Task: estimate the r2SCAN meta-GGA result for CrB-type HfAl (temperature: 300).
Answer: share of the heat-carrying phonons' scattering that is by four-phonon collisions at 300 K by the Boltzmann equation in r2SCAN 21.0 % and free path beyond which half of the heat is carried at 300 K by the Boltzmann equation in r2SCAN 86.1 nm

Q: What does r2SCAN meta-GGA give for half-Heusler MgNiSb (temperature: 300)?
A: The share of the heat-carrying phonons' scattering that is by four-phonon collisions at 300 K by the Boltzmann equation in r2SCAN is 5.7 % and the free path beyond which half of the heat is carried at 300 K by the Boltzmann equation in r2SCAN is 38.6 nm.

Task: estimate the r2SCAN meta-GGA result for trigonal UZr$_{2}$N$_{3}$ in P$\bar{3}$m1 (temperature: 300).
Answer: share of the heat-carrying phonons' scattering that is by four-phonon collisions at 300 K by the Boltzmann equation in r2SCAN 7.2 % and free path beyond which half of the heat is carried at 300 K by the Boltzmann equation in r2SCAN 83.0 nm